Calculated properties

| Compound | Symmetry | Theory | Volume [A^3/atom] |
|---|---|---|---|
| cubic Ga3Y | Pm-3m | PBEsol | 19 |